Simulation summary

[HSE06 + Boltzmann transport with a constant relaxation time] PbZnCa [P6_3/mmc, no. 194], structure optimized with r2SCAN (remark: the same calculation in r2SCAN missed its lab check on Hall coefficients for a constant mean free path; the mean Hall coefficient's sign depends on the scattering that is assumed; so anisotropic that a polycrystal's value can lie far from the mean): ordinary RH at 295 K (H ∥ a, low-field limit, negative if electron-like) = 39.9 ×10⁻¹⁰ m³/C, weak-field ordinary Hall constant at 295 K for a c-axis field (positive if hole-like) = 151 ×10⁻¹⁰ m³/C, directional mean of the ordinary Hall coefficient for ωcτ ≪ 1 at 295 K (RH < 0 for electrons) = 76.9 ×10⁻¹⁰ m³/C
[r2SCAN + Boltzmann transport with electron-phonon scattering] CrB-type NbB, unit cell chosen so that c < a < b (remark: this method missed its lab check on Hall coefficients for a constant mean free path): ordinary RH at 295 K (H ∥ a, low-field limit, negative if electron-like) = -4.96 ×10⁻¹⁰ m³/C, ordinary Hall effect (OHE) coefficient in a weak b-axis magnetic field at 295 K (negative for electrons) = -2.93 ×10⁻¹⁰ m³/C, weak-field ordinary Hall constant at 295 K for a c-axis field (positive if hole-like) = -7.60 ×10⁻¹⁰ m³/C, directional mean of the ordinary Hall coefficient for ωcτ ≪ 1 at 295 K (RH < 0 for electrons) = -5.16 ×10⁻¹⁰ m³/C, phonon-limited μH at 295 K (from directional averages) = 55 cm2/V·s
[r2SCAN with spin–orbit coupling + Boltzmann transport with a constant mean free path] B2 AuCd [Pm-3m], r2SCAN structure (remark: the same calculation in r2SCAN missed its lab check; the lattice has imaginary phonons at 295 K in one or more functionals; the mean Hall coefficient's sign depends on the scattering that is assumed): weak-field ordinary Hall coefficient at 295 K = 0.392 ×10⁻¹⁰ m³/C
[r2SCAN + Boltzmann transport with a constant mean free path] Li2AuSb [F-43m], r2SCAN structure (remark: this method missed its lab check; the lattice has imaginary phonons at 295 K in one or more functionals; the bands' parts of the mean Hall coefficient nearly cancel, so unequal scattering could change even its sign): weak-field ordinary Hall coefficient at 295 K = -43.8 ×10⁻¹⁰ m³/C
[r2SCAN + Boltzmann transport with a constant relaxation time] B2 MgLu [Pm-3m, no. 221], structure optimized with r2SCAN (remark: this method missed its lab check on Hall coefficients for a constant mean free path; the mean Hall coefficient's sign depends on the scattering that is assumed): weak-field ordinary Hall coefficient at 295 K = -0.754 ×10⁻¹⁰ m³/C
[r2SCAN with spin–orbit coupling + Boltzmann transport with a constant mean free path] rock-salt ScSb, structure optimized with r2SCAN (remark: the same calculation in r2SCAN missed its lab check; without dispersion, so weakly bound layers or chains may lie too far apart; the mean Hall coefficient's sign depends on the scattering that is assumed): weak-field ordinary Hall coefficient at 295 K = -6.83 ×10⁻¹⁰ m³/C
[r2SCAN with spin–orbit coupling + Boltzmann transport with a constant mean free path] padmaite (PdBiSe), structure optimized with r2SCAN (remark: the same calculation in r2SCAN missed its lab check; the mean Hall coefficient's sign depends on the scattering that is assumed): weak-field ordinary Hall coefficient at 295 K = 5.92 ×10⁻¹⁰ m³/C
[PBEsol + Boltzmann transport with a constant relaxation time] C15 LuRh2 [Fd-3m], r2SCAN structure (remark: the same calculation in r2SCAN missed its lab check on Hall coefficients for a constant mean free path): weak-field ordinary Hall coefficient at 295 K = 0.827 ×10⁻¹⁰ m³/C
[PBEsol + Boltzmann transport with a constant relaxation time] Ta4N5 [I4/m], r2SCAN structure (remark: the same calculation in r2SCAN missed its lab check on Hall coefficients for a constant mean free path; so anisotropic that a polycrystal's value can lie far from the mean): ordinary RH at 295 K (H ∥ a, low-field limit, negative if electron-like) = -1.44 ×10⁻¹⁰ m³/C, weak-field ordinary Hall constant at 295 K for a c-axis field (positive if hole-like) = -7.03 ×10⁻¹⁰ m³/C, directional mean of the ordinary Hall coefficient for ωcτ ≪ 1 at 295 K (RH < 0 for electrons) = -3.30 ×10⁻¹⁰ m³/C
[HSE06 + Boltzmann transport with a constant relaxation time] Ba3Ga2Al3 [P63/mmc], r2SCAN structure (remark: the same calculation in r2SCAN missed its lab check on Hall coefficients for a constant mean free path; a component's sign depends on the scattering that is assumed): ordinary RH at 295 K (H ∥ a, low-field limit, negative if electron-like) = 5.65 ×10⁻¹⁰ m³/C, weak-field ordinary Hall constant at 295 K for a c-axis field (positive if hole-like) = -6.01 ×10⁻¹⁰ m³/C, directional mean of the ordinary Hall coefficient for ωcτ ≪ 1 at 295 K (RH < 0 for electrons) = 1.76 ×10⁻¹⁰ m³/C
[r2SCAN + Boltzmann transport with electron-phonon scattering] Au2ScAl [Fm-3m] (remark: this method missed its lab check on Hall coefficients for a constant mean free path; the phonons aren't converged): weak-field ordinary Hall coefficient at 295 K = 0.677 ×10⁻¹⁰ m³/C, 295 K carrier Hall mobility (phonon scattering only) = 1.6 cm2/V·s
[HSE06 + Boltzmann transport with a constant mean free path] Al4NiY [Cmcm, no. 63], r2SCAN-relaxed structure, a < c < b (remark: the same calculation in r2SCAN missed its lab check; so anisotropic that a polycrystal's value can lie far from the mean): ordinary RH at 295 K (H ∥ a, low-field limit, negative if electron-like) = 2.11 ×10⁻¹⁰ m³/C, ordinary Hall effect (OHE) coefficient in a weak b-axis magnetic field at 295 K (negative for electrons) = 1.36 ×10⁻¹⁰ m³/C, weak-field ordinary Hall constant at 295 K for a c-axis field (positive if hole-like) = 2.21 ×10⁻¹⁰ m³/C, directional mean of the ordinary Hall coefficient for ωcτ ≪ 1 at 295 K (RH < 0 for electrons) = 1.89 ×10⁻¹⁰ m³/C
[HSE06 + Boltzmann transport with a constant relaxation time] Ni2HfGa [Fm-3m], r2SCAN structure (remark: the same calculation in r2SCAN missed its lab check on Hall coefficients for a constant mean free path; the mean Hall coefficient's sign depends on the scattering that is assumed): weak-field ordinary Hall coefficient at 295 K = 1.48 ×10⁻¹⁰ m³/C
[r2SCAN with spin–orbit coupling + Boltzmann transport with a constant mean free path] Nb5Ga13 [Cmmm], r2SCAN structure, axes c < a < b (remark: the same calculation in r2SCAN missed its lab check; so anisotropic that a polycrystal's value can lie far from the mean): ordinary RH at 295 K (H ∥ a, low-field limit, negative if electron-like) = 6.79 ×10⁻¹⁰ m³/C, ordinary Hall effect (OHE) coefficient in a weak b-axis magnetic field at 295 K (negative for electrons) = 7.75 ×10⁻¹⁰ m³/C, weak-field ordinary Hall constant at 295 K for a c-axis field (positive if hole-like) = 8.05 ×10⁻¹⁰ m³/C, directional mean of the ordinary Hall coefficient for ωcτ ≪ 1 at 295 K (RH < 0 for electrons) = 7.53 ×10⁻¹⁰ m³/C
[HSE06 + Boltzmann transport with a constant mean free path] La3Ni2B2N3 [I4/mmm], r2SCAN structure (remark: the same calculation in r2SCAN missed its lab check; so anisotropic that a polycrystal's value can lie far from the mean): ordinary RH at 295 K (H ∥ a, low-field limit, negative if electron-like) = -4.12 ×10⁻¹⁰ m³/C, weak-field ordinary Hall constant at 295 K for a c-axis field (positive if hole-like) = -1.42 ×10⁻¹⁰ m³/C, directional mean of the ordinary Hall coefficient for ωcτ ≪ 1 at 295 K (RH < 0 for electrons) = -3.22 ×10⁻¹⁰ m³/C
[HSE06 + Boltzmann transport with a constant relaxation time] A15 V3As [Pm-3n], r2SCAN structure (remark: the same calculation in r2SCAN missed its lab check on Hall coefficients for a constant mean free path; this method found a gap on its coarse mesh, which may be false): weak-field ordinary Hall coefficient at 295 K = 2.17 ×10⁻¹⁰ m³/C
[r2SCAN + Boltzmann transport with a constant relaxation time] fluorite-type Ga2Au, structure optimized with r2SCAN (remark: this method missed its lab check on Hall coefficients for a constant mean free path): weak-field ordinary Hall coefficient at 295 K = 1.05 ×10⁻¹⁰ m³/C
[r2SCAN + Boltzmann transport with a constant mean free path] Cu6Sr2P5 [I4/mmm, no. 139], structure optimized with r2SCAN (remark: this method missed its lab check): ordinary RH at 295 K (H ∥ a, low-field limit, negative if electron-like) = 16.6 ×10⁻¹⁰ m³/C, weak-field ordinary Hall constant at 295 K for a c-axis field (positive if hole-like) = 2.37 ×10⁻¹⁰ m³/C, directional mean of the ordinary Hall coefficient for ωcτ ≪ 1 at 295 K (RH < 0 for electrons) = 11.8 ×10⁻¹⁰ m³/C
[r2SCAN with spin–orbit coupling + Boltzmann transport with a constant mean free path] ScGe2 [Cmcm, no. 63], r²SCAN meta-GGA geometry, axes labelled b, a, c from longest to shortest (remark: the same calculation in r2SCAN missed its lab check; a component's sign depends on the scattering that is assumed; so anisotropic that a polycrystal's value can lie far from the mean): ordinary RH at 295 K (H ∥ a, low-field limit, negative if electron-like) = 1.33 ×10⁻¹⁰ m³/C, ordinary Hall effect (OHE) coefficient in a weak b-axis magnetic field at 295 K (negative for electrons) = 0.913 ×10⁻¹⁰ m³/C, weak-field ordinary Hall constant at 295 K for a c-axis field (positive if hole-like) = 3.71 ×10⁻¹⁰ m³/C, directional mean of the ordinary Hall coefficient for ωcτ ≪ 1 at 295 K (RH < 0 for electrons) = 1.99 ×10⁻¹⁰ m³/C
[r2SCAN + Boltzmann transport with a constant mean free path] NbNiSi [Pnma], r2SCAN structure, axes b < a < c (remark: this method missed its lab check; a component's sign depends on the scattering that is assumed; the bands' parts of the mean Hall coefficient nearly cancel, so unequal scattering could change even its sign): ordinary RH at 295 K (H ∥ a, low-field limit, negative if electron-like) = 0.883 ×10⁻¹⁰ m³/C, ordinary Hall effect (OHE) coefficient in a weak b-axis magnetic field at 295 K (negative for electrons) = -1.84 ×10⁻¹⁰ m³/C, weak-field ordinary Hall constant at 295 K for a c-axis field (positive if hole-like) = -3.96 ×10⁻¹⁰ m³/C, directional mean of the ordinary Hall coefficient for ωcτ ≪ 1 at 295 K (RH < 0 for electrons) = -1.64 ×10⁻¹⁰ m³/C
[r2SCAN with spin–orbit coupling + Boltzmann transport with a constant mean free path] PbCuY [P6_3mc, no. 186], structure optimized with r2SCAN (remark: the same calculation in r2SCAN missed its lab check; the mean Hall coefficient's sign depends on the scattering that is assumed; so anisotropic that a polycrystal's value can lie far from the mean): ordinary RH at 295 K (H ∥ a, low-field limit, negative if electron-like) = -40.2 ×10⁻¹⁰ m³/C, weak-field ordinary Hall constant at 295 K for a c-axis field (positive if hole-like) = 7.61 ×10⁻¹⁰ m³/C, directional mean of the ordinary Hall coefficient for ωcτ ≪ 1 at 295 K (RH < 0 for electrons) = -24.2 ×10⁻¹⁰ m³/C
[PBEsol + Boltzmann transport with a constant relaxation time] TlMgLi2 [Fm-3m, no. 225], structure optimized with r2SCAN (remark: the same calculation in r2SCAN missed its lab check on Hall coefficients for a constant mean free path): weak-field ordinary Hall coefficient at 295 K = 0.525 ×10⁻¹⁰ m³/C
[r2SCAN with spin–orbit coupling + Boltzmann transport with a constant relaxation time] Re2SbO6 [C2/c, no. 15], structure optimized with r2SCAN, axes chosen so that a > c > b (remark: the same calculation in r2SCAN missed its lab check on Hall coefficients for a constant mean free path; so anisotropic that a polycrystal's value can lie far from the mean): directional mean of the ordinary Hall coefficient for ωcτ ≪ 1 at 295 K (RH < 0 for electrons) = -4.71 ×10⁻¹⁰ m³/C
[r2SCAN + Boltzmann transport with a constant mean free path] D024 Pd3Hf [P6_3/mmc, no. 194], structure optimized with r2SCAN (remark: this method missed its lab check; a component's sign depends on the scattering that is assumed; the bands' parts of the mean Hall coefficient nearly cancel, so unequal scattering could change even its sign): ordinary RH at 295 K (H ∥ a, low-field limit, negative if electron-like) = -2.72 ×10⁻¹⁰ m³/C, weak-field ordinary Hall constant at 295 K for a c-axis field (positive if hole-like) = 16.3 ×10⁻¹⁰ m³/C, directional mean of the ordinary Hall coefficient for ωcτ ≪ 1 at 295 K (RH < 0 for electrons) = 3.62 ×10⁻¹⁰ m³/C
[HSE06 + Boltzmann transport with a constant relaxation time] Ba2Bi [I4/mmm], r2SCAN structure (remark: the same calculation in r2SCAN missed its lab check on Hall coefficients for a constant mean free path; without dispersion, so weakly bound layers or chains may lie too far apart; the mean Hall coefficient's sign depends on the scattering that is assumed; so anisotropic that a polycrystal's value can lie far from the mean): ordinary RH at 295 K (H ∥ a, low-field limit, negative if electron-like) = 28.3 ×10⁻¹⁰ m³/C, weak-field ordinary Hall constant at 295 K for a c-axis field (positive if hole-like) = -2.33 ×10⁻¹⁰ m³/C, directional mean of the ordinary Hall coefficient for ωcτ ≪ 1 at 295 K (RH < 0 for electrons) = 18.1 ×10⁻¹⁰ m³/C
[PBEsol + Boltzmann transport with a constant relaxation time] CuPt7 [Fm-3m, no. 225], structure optimized with r2SCAN (remark: the same calculation in r2SCAN missed its lab check on Hall coefficients for a constant mean free path; the mean Hall coefficient's sign depends on the scattering that is assumed): weak-field ordinary Hall coefficient at 295 K = -0.592 ×10⁻¹⁰ m³/C
[LAK + Boltzmann transport with a constant mean free path] In2CuCa [Cmcm, no. 63], r2SCAN-relaxed structure, a < c < b (remark: the same calculation in r2SCAN missed its lab check): ordinary RH at 295 K (H ∥ a, low-field limit, negative if electron-like) = -3.15 ×10⁻¹⁰ m³/C, ordinary Hall effect (OHE) coefficient in a weak b-axis magnetic field at 295 K (negative for electrons) = 2.97 ×10⁻¹⁰ m³/C, weak-field ordinary Hall constant at 295 K for a c-axis field (positive if hole-like) = 2.44 ×10⁻¹⁰ m³/C, directional mean of the ordinary Hall coefficient for ωcτ ≪ 1 at 295 K (RH < 0 for electrons) = 0.753 ×10⁻¹⁰ m³/C
[r2SCAN with spin–orbit coupling + Boltzmann transport with a constant mean free path] half-Heusler SnInLi, structure optimized with r2SCAN (remark: the same calculation in r2SCAN missed its lab check; its Fermi surface is small, so slight doping could change this greatly): weak-field ordinary Hall coefficient at 295 K = -159 ×10⁻¹⁰ m³/C
[r2SCAN + Boltzmann transport with a constant mean free path] Al4CoLa [Pmma, no. 51], structure optimized with r2SCAN, axes chosen so that a > c > b (remark: this method missed its lab check; a component's sign depends on the scattering that is assumed; the bands' parts of the mean Hall coefficient nearly cancel, so unequal scattering could change even its sign): ordinary RH at 295 K (H ∥ a, low-field limit, negative if electron-like) = -4.99 ×10⁻¹⁰ m³/C, ordinary Hall effect (OHE) coefficient in a weak b-axis magnetic field at 295 K (negative for electrons) = 3.50 ×10⁻¹⁰ m³/C, weak-field ordinary Hall constant at 295 K for a c-axis field (positive if hole-like) = 7.24 ×10⁻¹⁰ m³/C, directional mean of the ordinary Hall coefficient for ωcτ ≪ 1 at 295 K (RH < 0 for electrons) = 1.92 ×10⁻¹⁰ m³/C
[r2SCAN + Boltzmann transport with a constant relaxation time] In3Pd5 [Pbam, no. 55], r²SCAN meta-GGA geometry, axes labelled b, a, c from longest to shortest (remark: this method missed its lab check on Hall coefficients for a constant mean free path; the mean Hall coefficient's sign depends on the scattering that is assumed): ordinary RH at 295 K (H ∥ a, low-field limit, negative if electron-like) = 0.143 ×10⁻¹⁰ m³/C, ordinary Hall effect (OHE) coefficient in a weak b-axis magnetic field at 295 K (negative for electrons) = -0.612 ×10⁻¹⁰ m³/C, weak-field ordinary Hall constant at 295 K for a c-axis field (positive if hole-like) = 0.832 ×10⁻¹⁰ m³/C, directional mean of the ordinary Hall coefficient for ωcτ ≪ 1 at 295 K (RH < 0 for electrons) = 0.121 ×10⁻¹⁰ m³/C
[PBEsol + Boltzmann transport with a constant relaxation time] MgZn2-type Re2Y, structure optimized with r2SCAN (remark: the same calculation in r2SCAN missed its lab check on Hall coefficients for a constant mean free path; the mean Hall coefficient's sign depends on the scattering that is assumed): ordinary RH at 295 K (H ∥ a, low-field limit, negative if electron-like) = 0.291 ×10⁻¹⁰ m³/C, weak-field ordinary Hall constant at 295 K for a c-axis field (positive if hole-like) = 6.71 ×10⁻¹⁰ m³/C, directional mean of the ordinary Hall coefficient for ωcτ ≪ 1 at 295 K (RH < 0 for electrons) = 2.43 ×10⁻¹⁰ m³/C
[PBEsol + Boltzmann transport with electron-phonon scattering] rock-salt BiSc [Fm-3m, no. 225] (remark: the same calculation in r2SCAN missed its lab check on Hall coefficients for a constant mean free path; without dispersion, so weakly bound layers or chains may lie too far apart): weak-field ordinary Hall coefficient at 295 K = 7.54 ×10⁻¹⁰ m³/C, 295 K carrier Hall mobility (phonon scattering only) = 43 cm2/V·s